DFT results

crystal; space group; method; result
CsO7P2V; P21/c; r2SCAN+U; "Curie point 7.1 K; mean-field ordering temperature 10 K; paramagnetic Curie–Weiss temperature 10 K; magnon band width 5.3 meV; spin wave stiffness D 12 meV Å²; micromagnetic exchange stiffness 0.06 pJ/m"
AlGa3Pd4Sr2; P-4m2; r2SCAN meta-GGA; "G 20.5 GPa; E 57.1 GPa; ν 0.39; mass density 6.97 g/cm3; bulk modulus 86.9 GPa; universal elastic anisotropy index 1.6"
PtRhSb; F-43m; r2SCAN meta-GGA; "distance between the nearest platinum and antimony atoms 2.63 angstrom; distance between the nearest rhodium and antimony atoms 2.63 angstrom"
Al5AuIrLa; Imm2; r2SCAN meta-GGA; worst-axis ρ0λ 21.7 ×10⁻¹⁶ Ω m²
BrCuIO2Pb2; Cm; r2SCAN+rVV10; "energy above hull (E_hull) 43 meV atom⁻¹; cohesive energy (E_coh) 3.68 eV atom⁻¹; mass density 7.70 g/cm3; formation energy E_f calculated with spin–orbit coupling (SOC) -0.894 eV atom⁻¹"
Co7Si6Y4; Im-3m; r2SCAN meta-GGA; "real part of the dielectric constant at a wavelength of 633 nm -0.84; imaginary part of the dielectric function at 633 nm 26"
Br2S2V; C2/m; r2SCAN+rVV10; "mh* along b 3.1 m_0; hole effective mass at 9° from the normal to the bc plane 4.4 m_0; effective mass of holes at 9° to the c-axis 18 m_0"
RbZn2NpCl8; R-3; r2SCAN+U; "distance between the nearest zinc and chlorine atoms 2.18 angstrom; distance between the nearest neptunium and chlorine atoms 2.77 angstrom; distance between the nearest rubidium and chlorine atoms 3.72 angstrom"
RbCdP; P63/mmc; r2SCAN+rVV10; "effective mass of conduction electrons within the a–b plane 0.068 m_0; me* along c 0.33 m_0"
BaCu2CrS4; I222; r2SCAN shifted to the HSE06 gap; "calculated onset–gap separation (E_onset − E_gap) 0.11 eV; lowest photon energy with direct absorption coefficient α_dir ≥ 10 μm⁻¹ 1.78 eV; absorption coefficient at 589 nm from direct transitions 21 per μm; photovoltaic efficiency limit of a 0.5 μm film from direct optical transitions 29.3 %"
ordered Zr0.5Ti0.5Pt3; P4/mmm; r2SCAN meta-GGA; "lightness (L*) 82; CIELAB a* -2; yellowness (b*) 1; C* value in CIELAB color space 2"
Sr3Si2As4; C2/c; r2SCAN+rVV10; "main component Vzz of the EFG tensor at Si -2.79 ×10²¹ V/m²; silicon electric field gradient (EFG) asymmetry parameter 0.61"
IrMgO6Sr2; I4/m; r2SCAN meta-GGA; "effective mass of conduction electrons within the a–b plane 0.65 m_0; me* along c 31 m_0"
BiHRh3; Pm-3m; r2SCAN meta-GGA; "distance between the nearest rhodium and hydrogen atoms 2.02 angstrom; distance between the nearest rhodium and bismuth atoms 2.86 angstrom"
BiLaRb2Se4; P2/m; r2SCAN+rVV10; "energy above hull (E_hull) 3 meV atom⁻¹; cohesive energy (E_coh) 3.90 eV atom⁻¹; mass density 5.31 g/cm3; formation energy E_f calculated with spin–orbit coupling (SOC) -1.460 eV atom⁻¹"
Cl8LiNb3; Cmce; r2SCAN meta-GGA; "me* along a 14 m_0; me* along c 21 m_0; me* along b 28 m_0"